Calculated properties

[DFT-PBEsol] In2Ga2P3As in Pm, neutral P vacancy (site 6 of 6), 32-atom cell, from the pure elements: formation enthalpy = 2.2 eV
[N12] In3Al3PAs5 in No. 146, neutral Al interstitial (Al_i), 24-atom supercell, elemental reference states (remark: doubtful: it includes the strain energy of another functional's geometry): formation enthalpy = 2.1 eV
[HSE03] Be2SeTe in I-42d, (110) surface, 7.6 Å film: calculated VBM–CBM gap = 2.7 eV
[DFT-PBEsol] VPd5Au2 in I4/mmm, (100) surface, 3.9 Å film: average DOS within approximately ±0.2 eV of the Fermi level = 1.005 states/eV per atom
[PBEsol+U] ordered K0.5Rb0.5UO3 in No. 225: volume per atom = 16 Å^3/atom
[DFT-r2SCAN] Ag4Sc4Cd3InAl4 in No. 71: volume per atom = 19 Å^3/atom
[DFT-HSE06] HfSn2GeO8 in Immm, neutral O vacancy (next to 1 Ge, 1 Hf and 1 Sn), 24-atom cell, from the pure elements (remark: doubtful: it includes the strain energy of another functional's geometry): formation enthalpy = 4.3 eV
[DFT-PBEsol] Co3Cu2 in No. 8, neutral interstitial N (N_i), calculated in a cell of 30 atoms: average DOS within approximately ±0.4 eV of the Fermi level = 1.018 states/eV per atom, spin polarisation of the electronic states near the Fermi level = -57.67 %, largest on-site spin moment = 1.674 μ_B
[DFT-HSE06] Nb2WTiO8(100) slab in No. 65, 3.4 Å slab (remark: doubtful: it includes the strain energy of another functional's geometry): surface formation energy = 1.3 J/m^2
[HSE12s] ZrMo2O8 in P-3m1: calculated largest energy gap near the Fermi level = 4.865 eV, calculated HOMO-LUMO energy gap ΔEHL = 4.865 eV
[r2SCAN+SOC] PbOsO3 in No. 141, neutral vacancy on the Pb sublattice (V_Pb), calculated in a cell of 40 atoms: average DOS within approximately ±0.4 eV of the Fermi level = 0.532 states/eV per atom
[SevenNet-0 (machine-learned potential)] Au4Al3 in I4/mmm, (110) surface, 9.8 Å film: surface formation energy = 0.4 J/m^2
[HSE12s] La5Ru2Sn in No. 69: average DOS within approximately ±0.4 eV of the Fermi level = 0.765 states/eV per atom
[optB88-vdW] TiMo2NbTe4Se4 in No. 6 (remark: doubtful: it includes the strain energy of another functional's geometry): mixing energy relative to TiMo2NbSe8 and TiMo2NbTe8 in the Pmm2 structure = 2.250 meV/atom
[rMS-RPBEl] Sr3GeO in No. 62 (remark: doubtful: it includes the strain energy of another functional's geometry): E_f = -1.3 eV/atom
[MS-B86bl] TaNb2MoSe8 in No. 25, neutral Mo-on-Se antisite defect (Mo_Se) (site 4 of 4), calculated in a cell of 24 atoms: average DOS within approximately ±0.4 eV of the Fermi level = 0.467 states/eV per atom
[DFT-PBEsol] ordered Ta0.5Nb0.5S2 in No. 109: E_f = -1.0 eV/atom
[DFT (LDA)] VCo2Ga in No. 225, Ir dopant on a Co site (Ir_Co), 25% Ir-doped: average DOS within approximately ±0.4 eV of the Fermi level = 1.015 states/eV per atom, spin polarisation of the electronic states near the Fermi level = 22.79 %
[DFT-PBEsol] MgHfZn2(110) slab in No. 225, 9.1 Å slab (remark: doubtful): average DOS within approximately ±0.2 eV of the Fermi level = 0.614 states/eV per atom
[B3PW91] Ba3La3AsP2Se3 in No. 8: mixing energy relative to BaLaPSe and BaLaAsSe in the R3m structure = 0.663 meV/atom
[DFT-HSE06] NaCuF3(001) slab in No. 62, 5.4 Å slab: mean nearest-neighbor separation = 1.958 Å, slab thickness between the outermost nuclei = 4.140 Å, shortest interatomic distance d_min = 1.845 Å
[DFT-HSE06] CaZrV2O8(100) slab in No. 119, 10.5 Å slab: calculated VBM–CBM gap = 4.1 eV
[MS-PBEl] Pd2In3 in No. 164, Pb dopant on an In site (Pb_In) (6-fold site), 11.1% Pb-doped: average DOS within approximately ±0.4 eV of the Fermi level = 0.287 states/eV per atom
[DFT-r2SCAN] tau-Co23B6, Sb dopant on a Co site (Sb_Co) (next to 3 B), site fraction 1/23: cell length a = 10.50 Å, average bond length at the dopant site (3 nearest neighbors) = 2.354 Å, relative change in volume per atom = 4.060 %